Simulation summary

| crystal | system | theory | remark | result |
|---|---|---|---|---|
| the aqueous cleavage of the Si-Si bond of Si(OH)F2-SiH3 (a cluster model of silicon) by OH⁻ | 3 further explicit waters, etchant at 1 mol/L, associative path | DLPNO-CCSD(T)/CBS//B3LYP-D4 plus ωB97M-V/SMD solvation | this method missed its lab check | ΔG‡(25 °C, largest rise from reactants or any earlier minimum) 60.1 kJ mol⁻¹; lg(k/s⁻¹) per bond from Eyring theory at 25 °C and c(etchant) = 1 mol/L 2.3 |
| the aqueous cleavage of the Si-H bond of Si(GeH3)(SiH3)(OH)-H (a cluster model of SiGe) by water | 3 further explicit waters, in pure water, direct path with no adduct | LC-ωPBE-D3(BJ)/SMD//B3LYP-D4 | this method missed its lab check | ΔG‡(25 °C, largest rise from reactants or any earlier minimum) 107.2 kJ mol⁻¹; log10 of the Eyring rate constant per bond (s⁻¹) in pure water at 25 °C -6.0 |
| neutral aqueous hydrolysis of Si(OH)3–OSiF3 (a cluster mimicking SiO2) at the Si–O bond | microsolvated by 3 additional waters, in pure water, associative channel, not the lowest located | LC-ωPBE-D3(BJ)/SMD//B3LYP-D4 | this method missed its lab check | ΔG‡(25 °C, largest rise from reactants or any earlier minimum) 86.0 kJ mol⁻¹ |
| HF-induced Si–H bond breaking in the SiGe model cluster SiH(GeH3)F–H in water | 3 extra explicit H2O, [etchant] = 1 M, associative pathway | ωB97M-V/C-PCM//B3LYP-D4 | this method missed its lab check | ΔG‡(25 °C, largest rise from reactants or any earlier minimum) 71.5 kJ mol⁻¹; lg(k/s⁻¹) per bond from Eyring theory at 25 °C and c(etchant) = 1 mol/L 0.3 |
| the aqueous cleavage of the Ge-S bond of Ge(OH)3-SGeH3 (a cluster model of sulfur-passivated germanium) by F⁻ | 3 further explicit waters, etchant at 1 mol/L, associative path | ωB97M-V/C-PCM//B3LYP-D4 | this method missed its lab check | ΔG‡(25 °C, largest rise from reactants or any earlier minimum) 26.2 kJ mol⁻¹; lg(k/s⁻¹) per bond from Eyring theory at 25 °C and c(etchant) = 1 mol/L 8.2 |
| the aqueous cleavage of the Ge-Ge bond of GeH2(GeH3)-GeH3 (a cluster model of germanium) by water (helped by H3PO4) | 3 further explicit waters, etchant at 1 mol/L, direct path with no adduct | LC-ωPBE-D3(BJ)/SMD//B3LYP-D4 | this method missed its lab check; ωB97M-V's barriers for Ge and SiGe are far above those from measured etch rates | ΔG‡(25 °C, largest rise from reactants or any earlier minimum) 190.3 kJ mol⁻¹; lg(k/s⁻¹) per bond from Eyring theory at 25 °C and c(etchant) = 1 mol/L -20.5 |
| the aqueous cleavage of the Si-O bond of SiF3-OSi(CH3)3 (a cluster model of a silylated oxide or low-k film) by HF2⁻ | 3 further explicit waters, etchant at 1 mol/L, associative path | ωB97M-V/SMD//B3LYP-D4 | this method missed its lab check; rough, as its top isn't a saddle | ΔG‡(25 °C, largest rise from reactants or any earlier minimum) 30.1 kJ mol⁻¹; lg(k/s⁻¹) per bond from Eyring theory at 25 °C and c(etchant) = 1 mol/L 7.5; common logarithm of the per-bond second-order rate constant k2 in L mol⁻¹ s⁻¹ (Eyring theory, 25 °C, infinite dilution) 7.5 |
| attack of an F⁻ ion on Ge(GeH3)F2–H (a cluster mimicking germanium) with Ge–H bond cleavage under aqueous conditions | explicit solvation by 3 further H2O, 1 mol dm⁻³ etchant, associative mechanism as an alternative to the lowest route found | PBE0-D3(BJ)/SMD//B3LYP-D4 | this method missed its lab check; rough, as a constrained structure stands in for a saddle; ωB97M-V's barriers for Ge and SiGe are far above those from measured etch rates | ΔG‡(25 °C, largest rise from reactants or any earlier minimum) 136.5 kJ mol⁻¹ |